Calculated properties

DFT-r2SCAN run on Na2PuO3 (#15) finished: magnetic moment = 0.7 μB per atom
DFT-r2SCAN run on MnFe3Rh4 (#123) finished: colour CIELAB (L*) = 82, colour CIELAB (a*) = -3, colour CIELAB (b*) = 0.00, colour CIELAB (C*) = 3
r²SCAN+rVV10 run on CsLuMnS3 (Cmcm) finished: nearest neighbours (Mn–S) = 2.34 Å, nearest neighbours (Lu–S) = 2.70 Å, nearest neighbours (Cs–S) = 3.50 Å
DFT-HSE06 run on ErZnAsO (#129) (remark: 4f levels left out) finished: calculated least direct gap = 1.76 eV